| formula | system | theory | remark | result |
|---|---|---|---|---|
| Si dangling bond with mixed back-bonding (two C, one N) near nitrided-SiO2-covered 4H-SiC(11-20) | 0.6 Å into the 4H-SiC from interface 2, total charge 0, reaction: Si• + H2 → Si-H + H | hybrid DFT (HSE06) | one path at one site in one model; a doubtful saddle; no saddle lies above both ends; this method missed its lab check | Ea (forward) 0.49 eV |
| an O vacancy near the interface of amorphous Al2O3 on amorphous InGaZnO4 | 0.2 Å into the amorphous InGaZnO4 from interface 1, total charge +1, reaction: H in the O vacancy → the vacancy + H on a nearby anion | DFT (r2SCAN) | one path at one site in one model; not checked against measurements | Ea (forward) 1.61 eV |
| Si dangling bond back-bonded to two O atoms and one Si atom near the SiO2/Si0.75Ge0.25(110) interface (Si0.75Ge0.25 strained to Si) | 1.4 Å into the amorphous SiO2 from interface 1, total charge 0, reaction: Si• + HF → Si-F + H | RPBE | one path at one site in one model; not checked against measurements | Ea (forward) 0.64 eV; energy of the transition state relative to the final state 1.54 eV; ΔE_rxn -0.89 eV |
| model 2 of the a-SiO2/a-InGaZnO4 interface with a nearby oxygen vacancy | 6.6 Å into the amorphous InGaZnO4 from interface 1, total charge 0, reaction: the O vacancy + H2 → 2 H on its cations | HISS | one path at one site in one model; not checked against measurements | Ea (forward) 1.29 eV; energy of the transition state relative to the final state 2.20 eV; ΔE_rxn -0.91 eV |
| Ge•(Si₂Ge) dangling bond near the relaxed Si0.5Ge0.5(001)/SiO2 boundary | 0.9 Å into the Si0.5Ge0.5 from interface 1, total charge +1, reaction: Ge-H + H on an anion → bare Ge + H2 | DFT (r2SCAN) | one path at one site in one model; the reactants have a lower arrangement; the same calculation in HSE06 missed its lab check | Ea (forward) 0.56 eV; ΔE_rxn 0.04 eV |
| SiO2 on Si(001) (model 2) | Si dangling bond (backed by three Si, a model of the Pb1 centre) near the interface, 1.1 Å into the Si from interface 2, total charge +1, reaction: Si-H + H on an anion → bare Si + H2 | hybrid DFT (HSE06) | one path at one site in one model; the H2 is bound to the site; this method missed its lab check | Ea (forward) 0.63 eV; energy of the transition state relative to the final state 0.36 eV; ΔE_rxn 0.27 eV |
| Si dangling bond back-bonded to two N and one O near the Si4O5N2/Si(001) interface | 4.1 Å into the amorphous Si4O5N2 from interface 1, total charge 0, reaction: Si-H + H′2 → Si-H′ + HH′ | DFT (r2SCAN) | one path at one site in one model; not checked against measurements | Ea (forward) 1.91 eV; energy of the transition state relative to the final state 3.02 eV; ΔE_rxn -1.10 eV |
| O vacancy near the amorphous Al2O3/amorphous InGaZn4O7 interface | 5.1 Å into the amorphous Al2O3 from interface 2, total charge +2, reaction: H in the O vacancy + H on a nearby anion → the vacancy + H2 | DFT (r2SCAN) | one path at one site in one model; may include a change elsewhere in the stack; not checked against measurements | Ea (forward) 1.15 eV; energy of the transition state relative to the final state 1.02 eV; ΔE_rxn 0.14 eV |
| an O vacancy near the interface of HfO2/SiO2 on Si(110) | 1.2 Å into the amorphous SiO2 from interface 1, the upper (110) face of Si against SiO2, total charge 0, reaction: Si-Si + H2 → Si-H + H-Si | RPBE | one path at one site in one model; not checked against measurements | Ea (forward) 1.32 eV; energy of the transition state relative to the final state 2.25 eV; ΔE_rxn -0.93 eV |
| O vacancy near the amorphous Al2O3/amorphous InGa3Zn2O8 interface | 2.6 Å into the amorphous InGa3Zn2O8 from interface 1, total charge 0, reaction: the O vacancy + H2 → 2 H on its cations | hybrid DFT (HSE06) | one path at one site in one model; not checked against measurements | Ea (forward) 1.10 eV; energy of the transition state relative to the final state 1.28 eV; ΔE_rxn -0.18 eV |
| a Si dangling bond (backed by two Si and one Ge) near the interface of HfO2/SiO2 on Si0.75Ge0.25(001) strained to Si | 0.4 Å into the Si0.75Ge0.25 from interface 1, the upper (001) face of Si0.75Ge0.25 against SiO2, total charge 0, reaction: Si• + H2O → Si-OH + H | HISS | one path at one site in one model; the released atom ends up bonded, not free; the start differs between HSE06 and r2SCAN; not checked against measurements | Ea (forward) 1.14 eV |
| Si dangling bond with three Si back-bonds in the near-interface region of Si(001) covered by Al2O3 | 0.5 Å into the Si from interface 2, the lower (001) face of Si against Al2O3, total charge 0, reaction: Si• + H2 → Si-H + H | HISS | one path at one site in one model; the released atom ends up bonded, not free; the same calculation in HSE06 missed its lab check | Ea (forward) 1.01 eV; energy of the transition state relative to the final state 1.04 eV; ΔE_rxn -0.03 eV |
| a Si dangling bond (backed by three N) near the interface of Si3N4 on the polar faces of Al0.25Ga0.75N | 1.0 Å into the amorphous Si3N4 from interface 2, the N face, (000-1), of Al0.25Ga0.75N against Si3N4, total charge 0, reaction: among the atoms of Si• + HCl, a step that breaks N-Si and Si-H and forms N-H and Si-Cl | HISS | one path at one site in one model; a more direct path may be much lower; the dangling bond's spin starts on another atom; not checked against measurements | Ea (forward) 1.11 eV |
| regular In–O bond near the a-Al2O3/bixbyite In2O3(001) interface | 0.6 Å into the bixbyite In2O3 from interface 2, total charge 0, reaction: In-O + H2O → In-OH + H-O | DFT (r2SCAN) | one path at one site in one model; the reactants have a lower arrangement; not checked against measurements | Ea (forward) 0.65 eV; ΔE_rxn 0.38 eV |
| Si dangling bond with three Si back-bonds in the near-interface region of Si(001) covered by Si2N2O | 1.0 Å into the Si from interface 2, total charge 0, reaction: Si-H → bare Si + H in a nearby bond | HISS | one path at one site in one model; the same calculation in HSE06 missed its lab check | Ea (forward) 2.70 eV; energy of the transition state relative to the final state 0.65 eV; ΔE_rxn 2.05 eV |
| O vacancy near the amorphous HfO2/amorphous In3GaZn2O8 interface | 1.2 Å into the amorphous In3GaZn2O8 from interface 1, total charge 0, reaction: the O vacancy + H2 → 2 H on its cations | DFT (r2SCAN) | one path at one site in one model; not checked against measurements | Ea (forward) 1.17 eV; energy of the transition state relative to the final state 1.56 eV; ΔE_rxn -0.39 eV |